DFT results

Co5In2Ni (R3m); PET-OMat-S (machine-learned potential); second-order elastic constant C44: 54.01 GPa; Poisson's ratio (Voigt–Reuss–Hill average): 0.353; polycrystalline longitudinal sound velocity: 4.555 km s⁻¹; vt (polycrystal): 2.170 km s⁻¹; θD from elastic constants: 303.2 K
HgSnSe (P3m1); GGA-PBEsol; second-order elastic constant C44: 19.29 GPa; Poisson's ratio (Voigt–Reuss–Hill average): 0.310; polycrystalline longitudinal sound velocity: 2.362 km s⁻¹; vt (polycrystal): 1.239 km s⁻¹; θD from elastic constants: 138.7 K
SrPtCuGa2 (P4/nmm); PET-MAD-S 1.6 (machine-learned potential); second-order elastic constant C44: 18.82 GPa; Poisson's ratio (Voigt–Reuss–Hill average): 0.379; polycrystalline longitudinal sound velocity: 3.683 km s⁻¹; vt (polycrystal): 1.625 km s⁻¹; θD from elastic constants: 203.4 K
CaSnSeO6 (P312); SevenNet-l3i5 (machine-learned potential); second-order elastic constant C44: 35.65 GPa; Poisson's ratio (Voigt–Reuss–Hill average): 0.302; polycrystalline longitudinal sound velocity: 5.842 km s⁻¹; vt (polycrystal): 3.110 km s⁻¹; θD from elastic constants: 437.4 K
Zr7Cr6 (R-3m); MACE-MPA-0 (machine-learned potential); second-order elastic constant C44: 28.24 GPa; Poisson's ratio (Voigt–Reuss–Hill average): 0.382; polycrystalline longitudinal sound velocity: 4.633 km s⁻¹; vt (polycrystal): 2.028 km s⁻¹; θD from elastic constants: 260.4 K
Fe2Al3 (I4/mmm); r²SCAN; second-order elastic constant C44: 149.4 GPa; maximum site-projected spin moment: 0.057 μB; Poisson's ratio (Voigt–Reuss–Hill average): 0.019; polycrystalline longitudinal sound velocity: 6.410 km s⁻¹; vt (polycrystal): 4.489 km s⁻¹; θD from elastic constants: 632.2 K
Hf3Zr2TaN6 (P3m1); PET-OMAD-S (machine-learned potential); second-order elastic constant C44: 136.3 GPa; Poisson's ratio (Voigt–Reuss–Hill average): 0.256; polycrystalline longitudinal sound velocity: 6.098 km s⁻¹; vt (polycrystal): 3.494 km s⁻¹; θD from elastic constants: 515.0 K
AgIn3As2S2 (P-4m2); GGA-PBEsol; second-order elastic constant C44: 25.14 GPa; Poisson's ratio (Voigt–Reuss–Hill average): 0.349; polycrystalline longitudinal sound velocity: 4.024 km s⁻¹; vt (polycrystal): 1.937 km s⁻¹; θD from elastic constants: 219.1 K